Calculated properties

## transfer of one H atom from adsorbed cyclo[C(CH₂CH₃)(SiH₂)CHCHCHCH] to the surface, giving cyclo[C(CH₂CH₃)(SiH)CHCHCHCH]*, on the silicon-terminated (111) facet of CoSi₂
optB88-vdW//rev-vdW-DF2 results
remark: the same calculation in rev-vdW-DF2 missed its lab check
activation energy from the adsorbed reactant: 0.05 eV

## the reaction Ti(N(CH3)2)2Cl* → Ti(N(CH3)2)Cl* + N(CH3)2* on Al-terminated γ-TiAl(110)
rev-vdW-DF2 results
remark: this method missed its lab check
activation energy from the adsorbed reactant: 0.85 eV

## step with initial state cyclo[C(CH(CH₃)₂)CH₂CH₂CH(CH₃)CH₂CH₂]* and final state cyclo[C(CH(CH₃)₂)CH₂CH₂CH(CH₃)CH₂CH]* + H* on Ru (101̄5)
RPBE//rev-vdW-DF2 results
activation energy from the adsorbed reactant: 0.06 eV

## the reaction Mo(N(CH3)2)2* → Mo(N(CH3)2)* + N(CH3)2* on Si-terminated Mo3Si(110)
optB88-vdW//rev-vdW-DF2 results
remark: the same calculation in rev-vdW-DF2 missed its lab check
activation energy from the adsorbed reactant: 0.66 eV

## dissociation of adsorbed N₂H₄ into adsorbed NH₂NH and H on CH₂CHCH₂-precovered Rh(111) (3.0 CH₂CHCH₂ per nm²), 1.01 nm² cell
optB88-vdW//rev-vdW-DF2 results
remark: the same calculation in rev-vdW-DF2 missed its lab check on clean surfaces' barriers
activation energy from the adsorbed reactant: 0.73 eV
reverse reaction barrier with respect to separately adsorbed products: 1.07 eV
transition-state energy relative to that on the clean surface, both referenced to the gas phase: 0.36 eV

## reaction TiCpCl* → TiCl* + (Cp)* on Al-terminated Al3Ti(110)
optB88-vdW//rev-vdW-DF2 results
remark: the same calculation in rev-vdW-DF2 missed its lab check; only an estimate, as no saddle converged
activation energy from the adsorbed reactant: 1.58 eV

## surface reaction Al(N(CH₃)₂)(C5H5)* → Al(N(CH₃)₂)* + C5H5* on IrAl(110) (Al/Ir termination)
rev-vdW-DF2 results
remark: this method missed its lab check
activation energy from the adsorbed reactant: 0.41 eV

## the reaction MoO2(CH3C(O)CHC(CH2)O)(acac)* → MoO2(acac)* + CH3C(O)CHC(CH2)O* on Mo(111), acac: acetylacetonate
rev-vdW-DF2 results
remark: this method missed its lab check
activation energy from the adsorbed reactant: 0.57 eV

## dissociation of adsorbed CO₂ into adsorbed CO and an adsorbed O atom on Si-terminated PtSi(011) (axes b < a < c)
r2SCAN+rVV10//rev-vdW-DF2 results
remark: the same calculation in rev-vdW-DF2 missed its lab check
activation energy from the adsorbed reactant: 0.35 eV
energy of the activated complex relative to the reactant in the gas phase: -0.35 eV

## PH₂_ads → PH_ads + H_ads on silicon-terminated NiSi₂(111)
r2SCAN+rVV10//rev-vdW-DF2 results
remark: the same calculation in rev-vdW-DF2 missed its lab check
activation energy from the adsorbed reactant: 0.88 eV

## SiH₃CH₃* -> SiH₂CH₃* + H* on RhSi(011) with the MnP structure, Si-terminated, in the b < a < c setting
rev-vdW-DF2 results
remark: this method missed its lab check
activation energy from the adsorbed reactant: 0.05 eV
energy of the activated complex relative to the reactant in the gas phase: -0.44 eV

## reaction CH2* → CH* + H* on Si-terminated ZrSi2(021) (axes c < a < b)
optB88-vdW//rev-vdW-DF2 results
remark: the same calculation in rev-vdW-DF2 missed its lab check
activation energy from the adsorbed reactant: 0.83 eV